MACE-MPA-0 (machine-learned potential) run on Hf3TiCN2 [I4mm] finished: B0 = 231 GPa
SCAN+rVV10 run on Sr2Pd3Ge [R-3m] finished: formation energy from the elements = -0.74 eV per atom
r2SCAN run on rhombohedral SnPbSSe [R3m], at a pressure of 0.5 GPa (remark: doubtful: two programs disagree under PBEsol) finished: unit cell dimension c = 41.58 Å
WC run on monoclinic Sn₂SrBaSe₄ [P2/m] finished: volume = 30.2 A^3/atom